crystal  symmetry  system  method  remark  result
hydroxylated hexagonal La2O3(0001) (10.0 OH/nm²)  -  C atom (in C3H7AlO; bonded to H, O and 2 C) of the adsorbed product of the step O-H* + O-AlMe(OiPr)* → (O)2Al(OiPr)* + CH4 (earlier: AlMe2(OiPr) monomer binds at O-H and loses Me as CH4), surface coverage 0.83 nm⁻²  r2SCAN on r2SCAN+rVV10 geometries  one of several forms of this termination; the surface is metastable, as it has a lower form; the product may have lower forms  Bader charge of C (ground state) 0.62 e
amorphous Ga-Zn oxide (Ga:Zn = 1:5)  -  O atom (bonded to 4 Zn; 3.84 Å from the defect) at interstitial H (charge -1; as a hydroxyl; nearest metals Ga at 2.4 Å, Zn at 2.4 Å, Zn at 2.8 Å, Zn at 3.0 Å and Zn at 3.1 Å)  r2SCAN  such values missed their lab check; a learned potential made the glass; metals trap two of the electrons, and in HSE06 such forms are almost never as stable as charge +1; includes a lasting rearrangement of the glass  quadrupole coupling C_Q of ¹⁷O -1.89 MHz; field-gradient asymmetry η 0.43
β-Si3N4(0001) slab with 6.0 NH2 and 6.0 NH surface sites per nm²  -  reaction N-H* + SiH2Me2 → N-SiHMe2* + H2 (first ligand exchange), in-plane supercell area of 1.50 nm²  rev-vdW-DF2//r2SCAN+rVV10  not checked against measurements  adsorption energy before reaction (negative if bound) -0.33 eV; reaction energy (from the separated reactants to the separated products) -0.68 eV; reaction energy (from the separated reactants to the separated products, at the best site found) -0.75 eV; reaction energy (from the separated reactants to the adsorbed products, before desorption) -0.74 eV; desorption energy of the gaseous product 0.07 eV
amorphous In-Ga oxide (In:Ga = 1:5)  -  Ga atom (bonded to 5 O; 3.47 Å from the defect) at an O vacancy holding one H (charge -1; as H on metal; the missing O was bonded to 1 In and 2 Ga; nearest metals Ga at 1.3 Å, Ga at 2.0 Å, In at 2.2 Å, Ga at 3.5 Å and Ga at 3.6 Å)  LAK on r2SCAN geometries  such values missed their lab check; a learned potential made the glass; metals trap two of the electrons, and in HSE06 such forms are almost never as stable as charge +1  quadrupole coupling C_Q of ⁷¹Ga 11.0 MHz
interstitially incorporated Ir in amorphous WO3  -  charge q = +3, E_F − E_VBM = E_g/2, mean of the per-cell minimum-energy sites  r2SCAN  not checked against measurements; a learned potential made the glass; the glass settled further in some cells  solution energy (against bulk Ir) -0.85 eV; solution energy (against a free Ir atom) -7.96 eV
oxygen vacancy near the interface between Al2O3 and In-terminated InP(001)  -  5.8 Å into the amorphous Al2O3 from interface 2, the lower cation-terminated (001) face of InP against Al2O3, at a site bonded to 3 Al  HSE06  one site in one model  net spin moment (charge state +2) 0.00 μB; shortest distance across the vacancy, Al-Al (charge state +2) 4.00 Å
GaSb (F-43m) with Be on 1.56% of the Ga sites (2.7×10²⁰ cm⁻³)  -  periodic array of neutral dopants, at the undoped r2SCAN+rVV10 lattice, no spin-orbit coupling  TASK on r2SCAN geometries  not checked against measurements  Fermi level below the valence band edge 0.174 eV; Fermi level below the conduction band edge 1.082 eV
1L WS2 covered by amorphous HfO2  -  interstitial H (charge +1; 5.8 Å into the amorphous HfO2 from the interface; nearest its centre are H at 0.0 Å, O at 1.0 Å and O at 2.3 Å) in a stack  PBEsol on HSE06+D3(BJ) geometries  atoms' shifts narrowly missed their lab check; one small model of the interface  initial-state Hf 4f binding-energy shift caused by the defect (one atom 3.0 Å from the defect's centre) 0.16 eV; initial-state O 1s binding-energy shift caused by the defect (one atom 3.1 Å from the defect's centre) 0.13 eV; initial-state O 1s binding-energy shift caused by the defect (mean over 2 atoms 3.2 Å from the defect's centre, the lower in value of 2 sorts there) 0.11 eV; initial-state O 1s binding-energy shift caused by the defect (one atom 3.2 Å from the defect's centre, the higher in value of 2 sorts there) 0.22 eV; initial-state Hf 4f binding-energy shift caused by the defect (one atom 3.2 Å from the defect's centre) 0.16 eV; initial-state O 1s binding-energy shift caused by the defect (one atom 3.4 Å from the defect's centre) 0.07 eV
hexagonal molybdenum monocarbide  P-6m2  rhodium in an interstitial position  optB86b-vdW on r2SCAN geometries  not checked against measurements; it pushes an atom of C off its site  solution energy (against bulk Rh) 8.86 eV
amorphous phase of InGaZnO4  -  reaction Ga-O + NH3 → Ga-NH2 + H-O of one molecule with one Ga-O bond, single typical site, bond length 1.84 Å, target Ga coordination: 4 O, leaving O coordination: 2 Ga and 1 Zn, angles to the bond at O: 118°, 122°  transition-state theory on r2SCAN+rVV10  not checked against measurements; a learned potential made the glass; other bonds change too; includes the molecule's move from another atom, where it may react more easily; rough, as the saddle's unstable mode wasn't resolved; the attacked bond doesn't fully break; no tunnelling or back reaction  log10 of the prefactor in s⁻¹ (including the zero-point term, 25 °C) 14.6; log10 of the prefactor in s⁻¹ (including the zero-point term, 400 °C) 13.9; log10 of the prefactor in s⁻¹ (including the zero-point term, 900 °C) 13.7
gas-phase dissociative electron attachment e⁻ + Sc(vinyl)3 → Sc(vinyl)2⁻ (rearranged) + C2H3  -  -  B2GP-PLYP-D3(BJ)//ωB97X-D3(BJ)  not checked against measurements; spin-contaminated  thermochemical threshold energy at 0 K 3.23 eV
hydroxylated (101) surface of α-cristobalite SiO2, 4.9 OH nm⁻², all single silanols  -  reaction O-H* + Sb(NMe2)3 → O-Sb(NMe2)2* + HNMe2 (first ligand exchange), A = 1.63 nm² per surface cell  RPBE//r2SCAN+rVV10  r2SCAN+rVV10 missed its lab check on barriers; a barrierless path may exist  activation barrier (from the adsorbed state) -0.18 eV; transition-state energy (relative to the separated reactants) -0.05 eV; reverse barrier (largest rise from a minimum to a saddle) -0.21 eV; overall barrier (largest rise from any state to a later one, desorption included) 0.22 eV